TiMo3Ga2C2 (space group P3m1), (11-20) surface, 6.1 Å film | r2SCAN+D3(BJ)-ATM (remark: doubtful: it includes the strain energy of another functional's geometry) | surface energy 2.69 J/m²
rhombohedral Al5PSb4 (space group R3m), (11-20) facet, 4.3 Å film | LDA (remark: doubtful: it includes the strain energy of another functional's geometry) | surface energy 0.62 J/m²
rhombohedral nickel silicide (Ni3Si4) (space group R-3m), (11-20) facet, 9.0 Å film | PBEsol | surface energy 1.85 J/m²
monoclinic iron platinum (FePt) (space group C2/m), (1 0 0) facet, 17.3 Å film | LDA (remark: doubtful: it includes the strain energy of another functional's geometry) | surface energy 2.25 J/m²
tetragonal intermetallic Cr3Ru (space group P4/mmm), (1 1 0) facet, 4.0 Å film | r2SCAN+rVV10 (remark: doubtful: it includes the strain energy of another functional's geometry) | surface energy 3.73 J/m²
orthorhombic zirconium nickel germanide (ZrNiGe) (space group Pnma), (0 1 0) facet, 3.9 Å film | HSE06 (remark: doubtful: it includes the strain energy of another functional's geometry) | surface energy 2.00 J/m²
tetragonal intermetallic V5Mo4 (space group I4/mmm), (1 1 0) facet, 19.3 Å film | HSE06 (remark: doubtful: it includes the strain energy of another functional's geometry) | surface energy 2.95 J/m²
Y6Bi3TeSe2 (space group C2/m), (010) surface, 12.8 Å film | PBEsol | surface energy 1.03 J/m²
orthorhombic intermetallic Ru5Ir6Co (space group Immm), (0 0 1) facet, 11.3 Å film | PET-OMat-S (machine-learned potential) | surface energy 3.07 J/m²
tetragonal NbSiSb (space group P4/nmm), (1 0 1) facet, 9.9 Å film | PET-MAD-S 1.6 (machine-learned potential) | surface energy 1.65 J/m²
Fe3Ir (space group Pmmn), (100) surface, 4.0 Å film | PET-OMat-S (machine-learned potential) | surface energy 2.27 J/m²
orthorhombic intermetallic La2PtPd2 (space group Immm), (0 0 1) facet, 4.0 Å film | r2SCAN+rVV10 | surface energy 1.75 J/m²
monoclinic zirconium nickel sulfide (Zr2NiS4) (space group Cm), (0 1 0) facet, 9.1 Å film | PBEsol | surface energy 1.04 J/m²
Ti2Al (space group P-62m), (10-10) surface, 8.7 Å film | r²SCAN | surface energy 1.89 J/m²
Nb2WMo8 (space group C2/m), (001) surface, 13.6 Å film | MACE-MPA-0 (machine-learned potential) | surface energy 3.01 J/m²
InSn5 (space group Cmmm), (010) surface, 21.6 Å film | LDA (VWN) (remark: doubtful: it includes the strain energy of another functional's geometry) | surface energy 0.66 J/m²
monoclinic intermetallic Au5Cu4Ga2 (space group C2/m), (0 0 1) facet, 9.6 Å film | optB88-vdW (remark: doubtful: it includes the strain energy of another functional's geometry) | surface energy 1.09 J/m²
rhombohedral potassium bismuth selenide (KBiSe2) (space group R3m), (11-20) facet, 4.2 Å film | HSE06 | surface energy 0.20 J/m²
orthorhombic hafnium zinc oxide (Hf3ZnO) (space group Cmcm), (1 1 0) facet, 9.6 Å film | vdW-DF3-opt1 (remark: doubtful: it includes the strain energy of another functional's geometry) | surface energy 2.16 J/m²
LaRhSn2 (space group Cmcm), (001) surface, 4.6 Å film | r²SCAN | surface energy 0.98 J/m²
Mg5Hf3 (space group P4/mmm), (110) surface, 4.4 Å film | HSE06 (remark: doubtful: it includes the strain energy of another functional's geometry) | surface energy 1.14 J/m²
hexagonal intermetallic ScPd2Ga (space group P63/mmc), (10-10) facet, 7.4 Å film | PET-OMat-S (machine-learned potential) | surface energy 1.50 J/m²
BaMgIn3 (space group I-4m2), (100) surface, 4.8 Å film | PET-OMat-S (machine-learned potential) | surface energy 0.56 J/m²
tetragonal calcium gold copper germanide (CaAuCuGe2) (space group I-4m2), (1 0 0) facet, 8.5 Å film | HSE06 (remark: doubtful: it includes the strain energy of another functional's geometry) | surface energy 0.96 J/m²